Crystal	Case	Theory	Remark	Result
amorphous HfO2 with 6.7 OH per nm²	reaction EtSH → SEt* + H* (by S-H scission; EtSH = ethanethiol), 1.19 nm² cell, gas at 10 Pa	transition-state theory on rev-vdW-DF2//r²SCAN+rVV10	this method missed its lab check on sticking probabilities; one patch of a glass that a learned potential made; other bonds change too; with estimated vibrations	log10 of the rate constant of the reaction from the adsorbed state in s⁻¹ (250 °C) 9.4
clean Mo(110)	reaction Ru(EtCp)2 → Ru(EtCp)* + EtCp* (Ru(EtCp)2 = bis(ethylcyclopentadienyl)ruthenium) at a full inhibitor layer of acetic acid (bound by AcOH → C2H3O* + O* + ½ H2; 3.9 per nm²), 1.54 nm² cell, gas at 10 Pa	transition-state theory on rev-vdW-DF2//r²SCAN+rVV10	not checked against measurements; from a constrained structure, not a true saddle; the top may be a constrained point on the way into the layer; with estimated vibrations	log10 of the rate constant of the reaction from the adsorbed state in s⁻¹ (250 °C) -10.1
bare Cu(111)	reaction [I]* + HfCp(NMe2)3 → NMe2* + [I]Hf(C5H5)(NMe2)2 (HfCp(NMe2)3 = (cyclopentadienyl)tris(dimethylamido)hafnium) at a full inhibitor layer of iodoethane (bound by EtI → C2H5* + I*; 2.7 per nm²), 1.48 nm² cell, gas at 10 Pa	transition-state theory on rev-vdW-DF2//r²SCAN+rVV10	not checked against measurements; from a constrained structure, not a true saddle; with estimated vibrations	log10 of the rate constant of the reaction from the adsorbed state in s⁻¹ (250 °C) -5.8
clean W(110)	reaction Mo(NMe2)4 → Mo(NMe2)3* + NMe2* (Mo(NMe2)4 = tetrakis(dimethylamido)molybdenum) at a full inhibitor layer of acetic acid (bound by AcOH → C2H3O2* + ½ H2; 7.4 per nm²), 1.48 nm² cell, gas at 10 Pa	transition-state theory on optB88-vdW//r²SCAN+rVV10	not checked against measurements; from a constrained structure, not a true saddle; the inhibitors move aside, over an unknown barrier; with estimated vibrations	log10 of the rate constant of the reaction from the adsorbed state in s⁻¹ (250 °C) -69.9
native copper oxide modeled as Cu₂O(100) with 5.6 bridging OH nm⁻²	reaction RuCpEt(CO)2 → Ru(C5H5)Et(CO)* + CO (RuCpEt(CO)2 = dicarbonyl(cyclopentadienyl)(ethyl)ruthenium), 1.43 nm² cell, gas at 10 Pa	transition-state theory on optB88-vdW//r²SCAN+rVV10	r2SCAN+rVV10 missed its lab check on sticking probabilities; a lower path may exist; with estimated vibrations	log10 of the rate constant of the reaction from the adsorbed state in s⁻¹ (250 °C) -3.8
amorphous Si3N4 with 4.3 NH2 and 4.3 NH per nm²	reaction [C5H7O2]* + MoCl5 → Cl* + [C5H7O2]MoCl4 at a full inhibitor layer of acetylacetone (enol) (bound by Hacac + NH2* → C5H7O2* + NH3; 3.4 per nm²), less one molecule per cell,, 1.16 nm² cell, gas at 10 Pa	transition-state theory on HSE06-D3(BJ)//r²SCAN+rVV10	not checked against measurements; its edge-sharing tetrahedra may be unusually reactive; one patch of a glass that a learned potential made; the slab has a lower form; with estimated vibrations	log10 of the rate constant of the reaction from the adsorbed state in s⁻¹ (400 °C) -12.9
methylated a-SiO₂ (SiOCH model) with 2.8 Si-CH₃ and 1.4 OH per nm²	reaction nPrCOOH → C4H7O2* + H* (by O-H scission, opening one of the surface's Si-O bonds; nPrCOOH = butanoic acid), 1.45 nm² cell, gas at 10 Pa	transition-state theory on rev-vdW-DF2//r²SCAN+rVV10	this method missed its lab check on sticking probabilities; one patch of a glass that a learned potential made; the slab may have a lower form; with estimated vibrations	log10 of the rate constant of the reaction from the adsorbed state in s⁻¹ (250 °C) -3.7
bare Ru(0001)	reaction Ru(EtCp)(NC4H4) → Ru(EtCp)* + NC4H4* (Ru(EtCp)(NC4H4) = (ethylcyclopentadienyl)(pyrrolyl)ruthenium) at a full inhibitor layer of acetylacetone (enol) (bound by Hacac → C5H7O2* + ½ H2; 2.5 per nm²), 1.57 nm² cell, gas at 10 Pa	transition-state theory on rev-vdW-DF2//r²SCAN+rVV10	not checked against measurements; an unconfirmed saddle; the inhibitors move aside, over an unknown barrier; the top may be a constrained point on the way into the layer; with estimated vibrations	log10 of the rate constant of the reaction from the adsorbed state in s⁻¹ (250 °C) -4.6
bare Co(0001)	reaction [C5H7O2]* + MoCl5 → Cl* + [C5H7O2]MoCl4* at a full inhibitor layer of acetylacetone (enol) (bound by Hacac → C5H7O2* + ½ H2; 2.7 per nm²), 1.47 nm² cell, gas at 10 Pa	transition-state theory on optB88-vdW//r²SCAN+rVV10	not checked against measurements; each molecule is taken to wait as the bound ion; from a constrained structure, not a true saddle; the adsorbed precursor is ionized, so this holds only at about one per cell; the rate leaves out the wait in a deeper state, so may be far too fast; the top may be a constrained point on the way into the layer; with estimated vibrations	log10 of the rate constant of the reaction from the adsorbed state in s⁻¹ (400 °C) -3.4
a-Al₂O₃ with a surface OH coverage of 7.2 per nm²	reaction MoF6 → MoF5* + F* at a full inhibitor layer of butylphosphonic acid (bound by BuPO3H2 + OH* → PC4H10O3* + H2O; 5.4 per nm²), less one molecule per cell,, 1.11 nm² cell, gas at 10 Pa	transition-state theory on HSE06-D3(BJ)//r²SCAN+rVV10	not checked against measurements; a higher saddle may lie on the way; an unconfirmed saddle; one patch of a glass that a learned potential made; the reference layer relaxed to a lower form; the slab has a lower form; with estimated vibrations	log10 of the rate constant of the reaction from the adsorbed state in s⁻¹ (400 °C) 0.2
bare TiN(100) surface	reaction [C2H6N]* + Ru(EtCp)2 → EtCp* + [C2H6N]Ru(EtCp) (Ru(EtCp)2 = bis(ethylcyclopentadienyl)ruthenium) at a full inhibitor layer of bis(dimethylamino)dimethylsilane (bound by SiMe2(NMe2)2 → SiC4H12N* + C2H6N*; 1.1 per nm²), less one molecule per cell,, 1.78 nm² cell, gas at 10 Pa	transition-state theory on optB88-vdW//r²SCAN+rVV10	not checked against measurements; from a constrained structure, not a true saddle; with estimated vibrations	log10 of the rate constant of the reaction from the adsorbed state in s⁻¹ (250 °C) -11.8
amorphous Ta2O5 with 4.7 OH per nm²	reaction SiMe2(NMe2)2 → SiMe2(NMe2)* + NMe2* (SiMe2(NMe2)2 = bis(dimethylamino)dimethylsilane), 1.27 nm² cell, gas at 10 Pa	transition-state theory on HSE06-D3(BJ)//r²SCAN+rVV10	r2SCAN+rVV10 missed its lab check on sticking probabilities; one patch of a glass that a learned potential made; the slab has a lower form; with estimated vibrations	log10 of the rate constant of the reaction from the adsorbed state in s⁻¹ (250 °C) 3.3
clean Ta(110)	reaction aniline → NHPh* + H* (by N-H scission), 1.23 nm² cell, gas at 10 Pa	transition-state theory on rev-vdW-DF2//r²SCAN+rVV10	this method missed its lab check on sticking probabilities; with estimated vibrations	log10 of the rate constant of the reaction from the adsorbed state in s⁻¹ (250 °C) 7.7